DFT results

Compound	Space group	Method	Remark	Formation energy [eV per atom]
orthorhombic AuLi	Pmma, no. 51	RPA@r2SCAN	doubtful: it includes the strain energy of another functional's geometry	-0.5
tetragonal CaScTiPt2	I-4m2, no. 119	DFT (r2SCAN)	-	-1.0
trigonal Zr2Nb2VN5	P3m1, no. 156	MS-PBEl	-	-1.1
rhombohedral GaPTe2	R-3m, no. 166	AM05	-	0.0